We ran r2SCAN+rVV10 on a (110)-oriented Nb₂O₂(Se₂O₅)(SeO₃)₂ surface (space group Pc, no. 7) (remark: may be polar) and found that its surface energy per unit area is 0.61 J m-2.
When a (211)-oriented HfCrCo surface (space group Amm2, no. 38) is calculated with DFT (r2SCAN), the surface energy per unit area is 2.43 J m-2.
When a (201)-oriented Tl₂TiO₃ surface (space group Pnma, no. 62) is calculated with DFT (r2SCAN), the surface energy per unit area is 0.31 J m-2.
We ran DFT (r2SCAN) on a (-111)-oriented In₂₈Ga₃AsO₄₈ surface (space group P-1, no. 2) and found that its surface energy per unit area is 0.95 J m-2.
When a (213)-oriented chalcopyrite BeGeAs₂ surface is calculated with DFT (r2SCAN) (remark: may be polar), the surface energy per unit area is 1.06 J m-2.
We ran DFT (r2SCAN) on a (001)-oriented YNi₂Ge₃ surface (space group I4/mmm, no. 139) (no spin) and found that its surface energy per unit area is 1.40 J m-2.
When the (001) surface of Cd3Bi4Sb2 (space group P-1) is calculated with r2SCAN+rVV10, the surface energy per unit area is 0.44 J m-2.
We ran r2SCAN+U on a (01-12)-oriented Na₂BaMnV₂O₈ surface (space group P-3, no. 147) and found that its surface energy per unit area is 0.64 J m-2.
We ran DFT (r2SCAN) on a (001)-oriented TaVCo surface (space group Amm2, no. 38) and found that its surface energy per unit area is 2.96 J m-2.
When a (010) slab of hafnium(IV) oxide (HfO₂) (space group Pbcn, no. 60) is calculated with DFT (r2SCAN), the surface energy per unit area is 1.50 J m-2.
We ran DFT (r2SCAN) on a (01-12)-oriented Na₆PdSi₂ surface (space group R-3m, no. 166) and found that its surface energy per unit area is 0.39 J m-2.
When a (001)-oriented CsSmW₂O₈ surface (space group C2/c, no. 15) is calculated with DFT (r2SCAN), the surface energy per unit area is 0.63 J m-2.
When the (111) surface of BaSrNiWO6 (space group F-43m) is calculated with r2SCAN+U, the surface energy per unit area is 1.17 J m-2.
When a (102)-oriented chalcopyrite ZnGeSb₂ surface is calculated with DFT (r2SCAN), the surface energy per unit area is 0.61 J m-2.
When a (110)-oriented Cs₃AuSi₄ surface (space group Pmmn, no. 59) is calculated with DFT (r2SCAN), the surface energy per unit area is 0.23 J m-2.
When the (101) surface of GaPb2Sb (space group I-42d) is calculated with r2SCAN+rVV10 (remark: perhaps lowered by a distortion), the surface energy per unit area is 0.52 J m-2.
We ran DFT (r2SCAN) on the (0001) surface of RbK2ScV2O8 (space group P-3m1) and found that its surface energy per unit area is 0.40 J m-2.
When a (0001)-oriented Sc₄Au₃Al surface (space group R-3m, no. 166) is calculated with r2SCAN+rVV10, the surface energy per unit area is 1.59 J m-2.
We ran DFT (r2SCAN) on a (21-30)-oriented Zr₂TcAl₃ surface (space group P6₃/mmc, no. 194) and found that its surface energy per unit area is 1.91 J m-2.
When a (100)-oriented YCu₂Te₃ surface (space group C2/m, no. 12) is calculated with r2SCAN+rVV10, the surface energy per unit area is 0.38 J m-2.
When a (301)-oriented Pt₈Ge surface (space group I4/mmm, no. 139) is calculated with DFT (r2SCAN), the surface energy per unit area is 1.50 J m-2.
We ran DFT-PBEsol on a (107) slab of niobium monoarsenide (NbAs) (space group I4₁md, no. 109) and found that its surface energy per unit area is 2.24 J m-2.
When a (100) slab of InNbTeO₅(TeO₃) (space group Pca2₁, no. 29) is calculated with r2SCAN+rVV10, the surface energy per unit area is 1.19 J m-2.
We ran DFT (r2SCAN) on a (121)-oriented CaNi₅B₂ surface (space group Immm, no. 71) (no spin) and found that its surface energy per unit area is 1.87 J m-2.
When the (100) surface of Li4Fe3Cr3Sb2O16 (space group Cm) is calculated with DFT (r2SCAN), the surface energy per unit area is 0.96 J m-2.
We ran DFT (r2SCAN) on a (211)-oriented B3 aluminium antimonide surface (remark: may be polar) and found that its surface energy per unit area is 0.90 J m-2.
When a (001)-oriented VCr₂Si₆ surface (space group C222, no. 21) is calculated with DFT (r2SCAN), the surface energy per unit area is 2.04 J m-2.
We ran r2SCAN+rVV10 on the (151) surface of SmGaSb2 (space group C2221) and found that its surface energy per unit area is 0.90 J m-2.
We ran DFT (r2SCAN) on a (10-10)-oriented Cs₂PtC₂ surface (space group P-3m1, no. 164) and found that its surface energy per unit area is 0.23 J m-2.
When a (001)-oriented La₃PtSn surface (space group Pnma, no. 62) is calculated with r2SCAN+rVV10, the surface energy per unit area is 1.01 J m-2.
When a (111)-oriented Ag₂In₂SiS₆ surface (space group Cc, no. 9) is calculated with DFT (r2SCAN) (remark: may be polar), the surface energy per unit area is 0.43 J m-2.
We ran DFT (r2SCAN) on a (210)-oriented Ta₄VSi₃ surface (space group I4/mcm, no. 140) and found that its surface energy per unit area is 2.72 J m-2.